{"compound": "TaMo₂S₆", "space_group": "P6₃/mcm", "method": "GGA-PBEsol", "logarithmic average phonon frequency ω_log [meV]": 21.5, "defect-free London length λL [nm]": 96, "clean-limit coherence length [nm]": 1073, "electron–phonon coupling constant times mean square phonon energy [meV²]": 285}
{"compound": "VSi2", "space_group": "F222", "system": "spin-orbit: if heavy", "method": "r²SCAN", "logarithmic average phonon frequency ω_log [meV]": 32.5, "product λ⟨ω²⟩ of EPC constant and mean square phonon frequency in r2SCAN, with any SOC correction [meV²]": 346}